Simulation summary

- SbScSe₂Te (space group R3m, #160): DFT-HSE06 theoretical widest band gap in the vicinity of the Fermi level 0.756 eV, theoretical HOMO-LUMO gap 0.756 eV
- Sn2GeSi (space group R3m), (11-20) surface, 6.4 Å film, hydrogen-capped: HSEsol theoretical bandgap 1.79 eV
- LiAuO (space group Cmme, #67), neutral O-site vacancy, supercell size: 24 atoms: HSE06@PBE theoretical widest band gap in the vicinity of the Fermi level 2.015 eV, theoretical HOMO-LUMO gap 2.015 eV
- D022 NbPd₃ (space group I4/mmm, #139), (100) facet, 5.9-Å-thick slab: DFT-PBE DOS within ~0.2 eV of EF 0.971 states/eV per atom
- Y₂Sc₂Si₃ (space group P6̄m2, #187), (112̄0) facet, 9.4-Å-thick slab: DFT-PBEsol average nearest-neighbour interatomic distance 2.636 angstrom, slab thickness d between the centres of the outermost atoms 7.873 angstrom, shortest interatomic contact 2.501 angstrom
- CrFeCoZn (space group F4̄3m, #216): DFT-PBEsol lowest zone-centre optic mode frequency (negative when imaginary) 185.2 1/cm
- Ti₄GaAlC₂ (space group P6̄m2, #187), Si dopant on a C site, 1 of 8 replaced: DFT-PBEsol substitution energy E_sub 3.55 eV
- HfWO5 (space group Pmm2), N substituting for O (site 6 of 6), 10% N: B3LYP (remark: doubtful: the moment doesn't fit the electron count, so bands are partly filled on this k-mesh) theoretical HOMO-LUMO gap 0.000 eV, total spin magnetic moment of the cell 1.129 μ_B, largest atomic spin magnetic moment 0.656 μ_B